BaMgTe2 (P4/mmm, tetragonal)
functional: DFT (PBEsol)
computed band gap Eg: 0.00 eV

Na2PbSnCl6 (R3, rhombohedral), uniaxial strain ε = -3% along [0001]
functional: r²SCAN+D3(BJ)
computed band gap Eg: 3.85 eV